Simulation summary

| Formula | Symmetry | System | Method | Remark | Result |
|---|---|---|---|---|---|
| zircon-type yttrium orthovanadate | - | scandium-for-yttrium substitution (Sc_Y), 1/6 substitution | r2SCAN | - | energy of substitution 1.23 eV |
| (110) MoMn2Ga surface | #123 | film thickness 6.3 Å | r2SCAN | doubtful | specific surface energy 1.67 J m-2 |